First-principles data

Compound  Space group  Functional  Mean atomic volume [Å³ per atom]
orthorhombic ordered Cd0.75Hg0.25S  Amm2, #38  WC  24.6
orthorhombic HfSnS4  Imma, #74  WC  22.9
Ca2Mg2Cu  R-3m  r2SCAN  25.8
tetragonal CuGa3P2Te2  P-4m2, #115  PBEsol  23.3
MoVSe2Te2  Pm  rVV10  23.9
Co2Ag  P-3m1  r2SCAN  13.0
NbCo3  R-3m  PBEsol  11.5
monoclinic MgAuBiTe3  P2_1/m, #11  SevenNet-0 (machine-learned potential)  30.8